First-principles data

| Compound | Case | Functional | Remark | Solute binding energy relative to a substitutional site in bulk Mo, negative if bound [eV] |
|---|---|---|---|---|
| Nb at the Σ19 (116)[1-10] symmetric tilt grain boundary in bcc Mo | substituting on the most compressed Mo site, one solute atom per 0.61 nm² | r2SCAN | this method missed its lab check | 0.55 |